DFT results

| crystal | symmetry | system | theory | remark | result |
|---|---|---|---|---|---|
| aqueous species TaO(C6H5O7)(OH)2²⁻ | - | distorted octahedral, singlet, ligand bound by 1 alcohol O and 2 carboxyl O, protonated at carboxyl O; ligand, in any protonation state: citrate | B3LYP-D4/C-PCM with no outer waters | - | highest ν_harm 3810 cm^-1 |
| a-InGaZnO4 (6.9 OH/nm²) | - | Ga atom (in C2H6GaO; bonded to O and C, and to 2 O of the surface) of the adsorbed product of the step O-GaEt2* + H2O → O-GaEt(OH)* + C2H6 (earlier: GaEt3 binds at O-H and loses Et as C2H6), adsorption density 0.86 nm⁻² | PBEsol ΔSCF on r2SCAN+rVV10 geometries | not checked against measurements; one small patch, and a learned potential made the glass; the surface is metastable, as it has a lower form; the product may have lower forms | Ga 2p3/2 core-level binding-energy shift relative to Ga bonded to 3 C in gaseous GaEt3 -0.81 eV |
| amorphous In-Ga-Zn oxide (In:Ga:Zn = 3:2:1) | - | 24 Ga atoms, defect-free, quenched sample 7 | r2SCAN | not checked against measurements; a learned potential made the glass | standard deviation of per-atom Ga 1s binding-energy shifts in the initial-state approximation 0.25 eV; lowest initial-state Ga 1s BE shift relative to the site average -0.46 eV; maximum initial-state Ga 1s binding-energy shift relative to the mean over these atoms 0.48 eV |
| cobalt monosilicide | P213, #198 | suspended (111)-oriented film, 0.76 nm in thickness,, 12-layer film with dissimilar terminations: Co on top, cut 0.71 Å above the Si layer below it, 3 Cl/nm² ordered on the top surface, at 300 K with current in the [1-21] direction | PBEsol on rescaled r2SCAN geometries | not checked against measurements; functionals differ widely on its moments | ballistic Landauer conductance per unit width at μ − EF = -0.2 eV 2.67 G₀/nm; ballistic Landauer conductance per unit width at μ − EF = -0.1 eV 2.91 G₀/nm; ballistic Landauer conductance per unit width at μ − EF = +0.1 eV 2.15 G₀/nm; ballistic Landauer conductance per unit width at μ − EF = +0.2 eV 2.64 G₀/nm |
| amorphous ternary oxide containing indium and gallium in a mole ratio of 3 to 1 | - | O atom (neighbours In at 2.12 Å (which has 5 O), In at 2.16 Å (5 O), In at 2.27 Å (5 O), In at 2.34 Å (4 O); 3.14 Å from the defect) at an O vacancy with one H 2.3 Å away (charge -1; as H on metal; the missing O was bonded to 4 In; the metals nearest to the vacant site are Ga at 1.6 Å, In at 2.2 Å, In at 2.3 Å, In at 2.6 Å and In at 3.7 Å) | r2SCAN | such values missed their lab check; a learned potential made the glass; it may ionize in a larger cell; metals trap two of the electrons, and in HSE06 such forms are almost never as stable as charge +1 | ¹⁷O quadrupole coupling C_Q (eQV_zz/h) -2.27 MHz; electric-field-gradient (EFG) asymmetry η 0.67 |
| an adlayer of CH3O on Co/Si-terminated CoSi2(110) | - | 1.21 nm² cell | r2SCAN+rVV10//rev-vdW-DF2 | not checked against measurements; the surface itself rearranges; at best metastable in rev-vdW-DF2; lies above a mixture of thinner and denser layers in rev-vdW-DF2; may be far too high, as forms that rebuild the surface were set aside | adsorbate formation energy, averaged over all adsorbates at 12.4/nm², with respect to CH4(g), H2O(g) and H2(g) 0.94 eV |
| amorphous ternary oxide containing indium and zinc in a mole ratio of 2 to 1 | - | O atom (bonded to 2 In and 1 Zn at 2.02 to 2.29 Å), defect-free, melt-quenched sample 8 | LAK on r2SCAN geometries | such values missed their lab check; a learned potential made the glass | ¹⁷O quadrupole coupling C_Q (eQV_zz/h) 4.21 MHz |
| elemental silicon | Fd-3m, #227 | interstitial Ti at the perfect screw dislocation, Burgers vector 1/2⟨110⟩, line along ⟨110⟩, core structure: glide set, reconstructed with a double period, one defect per 15.4 Å of line | HSE06 on r2SCAN geometries | not checked against measurements | thermodynamically stable defect charge state at the core, midgap Fermi level 1 e; most stable charge state in the bulk with the Fermi level at mid-gap 1 e; +1/0 charge-state transition energy at the dislocation core, referenced to the bulk valence band edge 0.60 eV; ε(+2/+1) − E_VBM in the bulk 0.14 eV; ε(+1/0) − E_VBM in the bulk 1.07 eV |